Calculated properties

compound	case	theory	remark	result
electron-induced dipolar dissociation of gaseous LuI3 into I⁻ and LuI2⁺	-	PBE0-D3(BJ)//ωB97X-D3(BJ)	not checked against measurements	0 K thermochemical threshold energy 7.57 eV
gas-phase reaction MoF3 → MoF2 + F	-	a collision-limit estimate on CCSD(T)//PBE0-D3(BJ)	not checked against measurements	maximum possible log10 k∞ at 200 °C, k∞ in s⁻¹ -40.3; maximum possible log10 k∞ at 300 °C, k∞ in s⁻¹ -30.3; maximum possible log10 k∞ at 400 °C, k∞ in s⁻¹ -23.3
bulk SiGe (F-43m) in which 3.12% of the silicon sites are occupied by boron (impurity density 7.3×10²⁰ cm⁻³)	ordered alloy, periodic array of neutral dopants, at the undoped r2SCAN lattice, no spin-orbit coupling	LAK on r2SCAN geometries	the same calculation in HSE06 missed its lab check	optical m* (undoped host, RBA, same hole density p) 0.334 m₀; bare plasma frequency ω_p of the pristine host under rigid-band p-type doping to the same carrier density 1.74 eV
elementary step RuOF3* + * → RuF3* + O* on Ru(0001)	-	optB88-vdW//rev-vdW-DF2	the same calculation in rev-vdW-DF2 missed its lab check	activation barrier relative to the adsorbed reactant 0.38 eV